At the RPBE on r2SCAN+rVV10 geometries level, Nb single atom + V_S(top) in free-standing GaS monolayer (remark: not checked against measurements; the atom pulls one of the sheet's from its place; a trap on the path costs more to leave; from below, a trap on the path costs more to leave; leaving the opening costs more) shows an energy barrier for penetration through the sheet from above, measured from the landing site of 1.67 eV and an Ea for penetration of the sheet from below, from the landing site of 1.27 eV. According to rev-vdW-DF2 on r2SCAN+rVV10 geometries, one N2 molecule in amorphous SiO2 with one OH group to six Si (modelled as Si36O75H6) (at one cell's lowest site, centred 3.23 Å from the nearest atom of the undisturbed glass, closest contact N to O 3.16 Å) (remark: not checked against measurements; the glass is a bond-switching model) has an insertion energy (from the gas phase, negative when bound) of -0.29 eV. At the PBE0-D3(BJ)//ωB97X-D3(BJ) level, the gas-phase formation of Ga(CH3O)(CH3)2 and CH4 from Ga(CH3)3 and CH3OH by protonolysis (remark: the same calculation in ωB97M-V missed its lab check on activation energies) shows an activation enthalpy at 298 K relative to the separated reactants on the singlet surface of 24.4 kJ mol⁻¹. At the PBEsol level, zinc blende AlN with Zn on 25% of the cation sites and Hf on 25% of the cation sites (stress-free, one quasi-random Al24Zn12Hf12N48 cell) (remark: not checked against measurements) shows a relative energy with respect to the wurtzite phase of 46.5 meV per formula unit. According to ωB97M-V without VV10//ωB97X-D3(BJ), gaseous NiCl2(AsH3) (name: (arsine)dichloronickel) has a permanent dipole moment (PDM) of 4.60 D. According to HSE06, hafnium-site iron in baddeleyite-type hafnia (charge +2, spin 3, about C1 symmetry, nucleus: O with 1 Fe at 1.85 Å and 2 Hf at 2.10 Å, 1.85 Å from the atom with the most spin) (remark: a lower, rearranged state exists) has a PAW-sphere p spin population of the atom of -0.018 electrons. At the LDA level, SrTiO3 (perovskite) ((001) film clamped to the lattice of CaRuO3, space group I4cm, pseudocubic axes a ≤ b, single domain at 0 K and fixed strain) (remark: the same calculation in r2SCAN+rVV10 missed its lab check; seems to include a switch that may be irreversible; the cell is polar, so this may be a frozen ferroelectric's response; r2SCAN+rVV10 missed a lab check of how strain shifts anatase's soft mode; omits the quantum motion that keeps real SrTiO3 non-polar) shows an induced polarization along the film normal at E = 1 MV/cm (softer bias polarity) of 43.05 μC/cm² and an energy-storage density W at 1 MV/cm normal to the film in the softer sense of 2.58 J/cm³. According to RPBE, aluminum-site copper in ruthenium aluminide (Pm-3m) (remark: not checked against measurements) has a formation energy above that of the most favorable Cu site, at the Ru-rich extreme where the formation energy of a native defect falls to zero of 0.00 eV, a formation energy above that of the most favorable Cu site, at the Al-rich extreme where the formation energy of a native defect falls to zero of 2.08 eV and an E_f − E_f,min for Cu sites at mid-range chemical potentials of 1.04 eV. According to a collision-limit estimate on PBE0-D3(BJ), the gas-phase reaction MoCp(CO)2(NO) → MoCp(CO)2 + NO (remark: not checked against measurements; a ground state's spin is unsure) has a log10 k∞ (s⁻¹), upper bound, 200 °C of -18.2, a log10 k∞ (s⁻¹), upper bound, 300 °C of -11.7 and a log10 k∞ (s⁻¹), upper bound, 400 °C of -7.1. At the PBE0-D3(BJ)//ωB97X-D3(BJ) level, the gas-phase dissociative electron attachment e⁻ + Zr(CF3)(OMe)3 → Zr(OMe)3 + CF3⁻ (remark: not checked against measurements) shows a thermodynamic energy threshold E_thr at 0 K of 1.58 eV. At the optB88-vdW//rev-vdW-DF2 level, Mo(N(CH3)2)* → Mo* + N(CH3)2* on Mo(110) (remark: the same calculation in rev-vdW-DF2 missed its lab check) shows a forward barrier Ea,fwd, referenced to the adsorbed reactant of 0.48 eV. According to transition-state theory on optB88-vdW//r2SCAN+rVV10, the reaction [C4H7O]* + Mo(cht)(CO)3 → [C4H7O]Mo(cht)(CO)2* + CO (Mo(cht)(CO)3 = tricarbonyl(cycloheptatriene)molybdenum) at a full inhibitor layer of butanal (bound by butanal → C4H7O* + ½ H2; 5.6 per nm²), less one molecule per cell, on clean TiN (100) facet (1.78 nm² cell, gas at 10 Pa) (remark: not checked against measurements; a spectator ligand has slipped on or left its metal; from a constrained structure, not a true saddle; the separated products may be too high; with estimated vibrations) has a lg(r_net / s⁻¹) per site, competing pathways excluded, T = 150 °C of -17.6, a lg(r_net / s⁻¹) per site, competing pathways excluded, T = 250 °C of -14.4 and a lg(r_net / s⁻¹) per site, competing pathways excluded, T = 350 °C of -12.4. According to HSE06 (relaxed in HSE06), Cl interstitial in 2:1:2 (In:Ga:Zn) amorphous In-Ga-Zn oxide (at a site where it rests at charge -1 as a chloride ion, with Cl bonded to Zn at 2.33 Å, In at 2.78 Å, Fermi level at the conduction band minimum, against ½Cl2) (remark: a learned potential made the glass; not checked against measurements; one site in one model) has a charged-state formation energy (q = -1) of -1.10 eV. At the r2SCAN level, a Zn atom (bonded to 4 O at 1.95 to 1.98 Å) in amorphous In-Zn oxide (In:Zn = 1:2) (defect-free, quenched sample 2) (remark: such values missed their lab check; a learned potential made the glass) shows a ⁶⁷Zn quadrupole coupling constant (C_Q) of 30.2 MHz and a ηQ of 0.21. According to r2SCAN, H at the Σ9 (114)[1-10] symmetric tilt grain boundary in fcc Ir (one solute atom per 1.25 nm²) (remark: only its sign was checked against measurements; the parted cell's thin grains changed as it relaxed) has a Rice-Wang embrittlement energy per solute atom, signed negative for embrittlers and positive for cohesion enhancers, solute at its lowest-energy site on either fracture surface of -0.96 eV and a W_sep(segregated) − W_sep(clean), solute at the lowest-energy site on either fracture surface of -0.12 J/m2. At the r2SCAN-D4//ωB97X-D3(BJ) level, the reactant complex of the gas-phase reaction Si(CH3)3(N(CH3)2) + Si(OOH)(OSiH3)3 → Si(CH3)3(OOSi(OSiH3)3) + HN(CH3)2 (singlet; second reactant: a molecular model of a hydroperoxide; surface modeled: silica) (remark: not checked against measurements) shows an enthalpy relative to the separated reactants at 298 K of -57.9 kJ mol⁻¹. According to RPBE//r2SCAN+rVV10, the reaction 1/2 Cl2(g) → Cl(surface) on copper (100) surface, bare before adsorption, with 1.0 × 10¹⁴ Cl atoms/cm² adsorbed (1.01 nm² cell) (remark: r2SCAN+rVV10 missed its lab check) has a mean reaction energy between zero coverage and this coverage of -1.63 eV. According to r2SCAN, an In atom (neighbours O at 2.10, 2.11, 2.14 and 2.15 Å; H at 1.86 Å; nearest metal Zn at 3.03 Å; 1.86 Å from the defect) at interstitial H (charge -1; as H on metal; nearest metals In at 1.9 Å, In at 2.3 Å, Ga at 3.2 Å, In at 3.2 Å and In at 3.3 Å) in low-density non-crystalline InGaZnO4 (mass density 5.53 g/cm³) (remark: such values missed their lab check, which had only other elements; a learned potential made the glass; usually not the lowest form at this charge) has a C_Q (e²qQ/h) of ¹¹⁵In of -109 MHz and a ηQ of 0.48. At the LAK on r2SCAN geometries level, a Ga atom (neighbours O at 1.83, 1.84 and 1.89 Å; nearest metal Zn at 2.96 Å; 1.78 Å from the defect) with the most spin in its sphere at an O vacancy (charge +1; the missing O was bonded to 1 Ga and 2 Zn; nearest metals Ga at 1.8 Å, Zn at 1.9 Å, Zn at 2.6 Å, Zn at 2.8 Å and Zn at 2.9 Å) in a-Ga-Zn-O (cation ratio Ga:Zn = 1:5) (remark: not checked against measurements; a learned potential made the glass; the isotropic part lacks core polarization; this form is never the stable one in HSE06) shows a ⁶⁹Ga isotropic HFC constant of 1739 MHz, a ⁶⁹Ga principal hyperfine coupling (smallest in magnitude) of 1670 MHz, an intermediate-magnitude principal value of the ⁶⁹Ga hyperfine tensor of 1671 MHz and a principal ⁶⁹Ga hyperfine coupling constant of largest magnitude of 1875 MHz. At the PBEsol level, boron in an interstitial position in B3 aluminum arsenide (in the lowest form on its migration path) (remark: a rival form or path lies close; not checked against measurements) shows a lowest eigenvalue of the elastic dipole tensor in charge state +1, with the Fermi level at the VBM (positive for lattice expansion) of 5.9 eV, an intermediate principal component of the defect elastic dipole in charge state +1, Fermi energy at the valence-band maximum, positive for a defect that expands the host of 5.9 eV and a largest principal value of the elastic dipole tensor in charge state +1 with the Fermi level at the VBM (positive for lattice expansion) of 11.9 eV. According to PBE0-D3(BJ)//ωB97X-D3(BJ), the gas-phase dissociative ionization e⁻ + MgMe → Mg + CH3⁺ + 2 e⁻ (remark: not checked against measurements) has a thermodynamic energy threshold E_thr at 0 K of 11.11 eV. At the DD-RSH-CAM level, tellurium-site carbon in rhombohedral antimony(III) telluride (R-3m) (on the 6c site with 3 Sb neighbours at a mean 3.00 Å) (remark: a further charge may be stable; this method missed its lab check) shows a highest stable charge q of 0.00 e and a minimum stable charge q_min of -2 e. At the r2SCAN+rVV10 level, an N atom (in a molecule with no bond to the surface; bonded to H and 2 Si; accepting an H bond from O, donating an H bond to O) of intact adsorbed SiMe3(NHSiMe3) on OH-terminated amorphous SiO2 (4.1 OH nm⁻²) (coverage 0.69 per nm²) (remark: one small patch, and a learned potential made the glass; the surface is metastable, as it has a lower form) shows a nitrogen–hydrogen bond length of 1.02 Å, a nitrogen–silicon bond length of 1.77 Å, a length of the hydrogen bond accepted from oxygen, measured between H and the acceptor of 1.70 Å, a r(H···O) as hydrogen-bond donor of 2.21 Å and a height above the topmost non-hydrogen atom of the adsorbate-free surface of 0.9 Å. According to rev-vdW-DF2, solid Zn2(S2CNEt2)4 (molecular crystal, space group P21/c, 2 formula units per primitive cell) has a D_calc of 1.554 g/cm³, a lattice parameter (unique axis) of 10.660 Å and a lowest optical phonon frequency at Γ of 25 cm^-1. According to harmonic transition-state theory on r2SCAN+rVV10//rev-vdW-DF2, the reaction dmap* → CH3N(CH3)CH2C(CH3)O* + H* on Ni/Si-terminated NiSi(111) precovered with 10.4 O per nm² (1.16 nm² cell, dmap: 1-dimethylamino-2-propoxide) (remark: the same calculation in rev-vdW-DF2 missed its lab check on clean surfaces' barriers; the surface itself rearranges; the layer rearranges into a lower form than its reference; the layer has a lower arrangement that the search missed; the search may have missed a lower arrangement of the layer; may include a further rebuilding of the surface; may be too fast, as any rise to the separated fragments isn't counted) has a log₁₀(k_−1/s⁻¹), reverse step, per site with θ = 1 for each reacting adsorbate, T = 300 °C of -2.3. According to PBE0-D3(BJ)//ωB97X-D3(BJ), gaseous Rh(CO)(N2)⁺ (triplet, cation of: carbonyl(dinitrogen)rhodium) (remark: the singlet is spin-contaminated, so the true gap may differ much) has a relative electronic energy of the singlet (triplet = 0) of 0.19 eV. According to LDA, a 3-layer stack of H-MoTe2 in AbA BcB CaC stacking (sites lettered from the bottom, anions in capitals) (remark: not checked against measurements) has an a (fixed at the monolayer value) of 3.465 Å, an electrostatic potential jump from the vacuum below to the vacuum above of -139.2 mV and a 2D polarization Pz (+z upward, normal to the layers) of -1.233 pC/m. At the transition-state theory on RPBE with PBEsol's prefactor level, the Ni monomer at an A step (square microfacet) on Ru(0001) (remark: the same calculation in r2SCAN+rVV10 missed its lab check on barriers; the prefactor is assumed, and may be tenfold off) shows a kex,down per path (T = 25 °C) of 0.036 s⁻¹, a kex,down per path (T = 100 °C) of 23 s⁻¹, a kex,down per path (T = 250 °C) of 37000 s⁻¹ and a kex,down per path (T = 400 °C) of 2.2e+06 s⁻¹. At the r2SCAN level, ruthenium on a rhodium site at an antiphase domain boundary lying on (110) in rhodium aluminide (Pm-3m) (with a shift of 1/2[1-11], after sliding sideways from the ideal structure) shows a Q_Bader(Ru), site nearest the fault plane of -2.35 e, a shortest interatomic distance from Ru at the site adjacent to the fault plane (closest site) of 2.524 Å, a Bader charge of Ru far from the fault of -2.42 e, a shortest bond length of Ru in the bulk-like region away from the fault of 2.558 Å and a ΔV_rel at a site remote from the fault plane of -0.5 Å3. According to LDA, Hf0.5Zr0.5O2:Sr (Pca2₁, 3.12% cation-site substitution, 1.56% of O sites vacant for charge balance) ((001) film at -1% biaxial strain, one quasi-random Zr16Hf15SrO63 cell) (remark: not checked against measurements) has a lattice parameter a of 5.155 Å, a b lattice parameter of 4.953 Å and a c-axis length of 5.074 Å. According to r2SCAN+rVV10, a bilayer of H-WSTe (Te-W-S from the bottom) on WSe2 with its upper layer shifted 5/12 of the cell's long diagonal from AbA AbA stacking (sites lettered from the bottom, anions in capitals, strained to a common lattice, AbA BcB is at 1/3) (remark: not checked against measurements) has an E − E(AbA BcB) of 6.27 meV per unit cell, an interlayer distance between facing atomic planes of 3.569 Å and an electrostatic potential jump from the vacuum below to the vacuum above of -1403.5 mV. According to LDA + Kubo-Greenwood on PBEsol geometries, Al randomly substituted for Mo in dimolybdenum nitride (I41/amd) (6.2 per 100 lattice sites, or 9% of the Mo sites, atoms at rest, averaged over directions) (remark: not checked against measurements; the perfect host distorts too; even the perfect host changes shape in PBEsol, so it may not keep this structure) has a ρ_res of 99.7 μΩ-cm and a ρ_res/c (c = defect concentration) of 16 μΩ cm per % of sites.